Computed values

GeO2 (germanium oxide) [Ibam, orthorhombic], at 6 GPa; HSE06+D3 (remark: doubtful: two programs disagree under rVV10); lattice parameter along the a axis 5.112 Å; unit-cell parameter b 5.527 Å
ZrTiPd [P4/nmm, tetragonal], -0.8% biaxial strain in the (001) plane; DFT-r2SCAN; lattice parameter along the a axis 3.169 Å; lattice constant c 10.71 Å; density 7.579 g/cm^3; average nearest-neighbor distance 2.782 Å; minimum first-shell coordination distance d_min of Zr 2.933 Å; longest center-to-vertex distance in the Zr coordination polyhedron 3.410 Å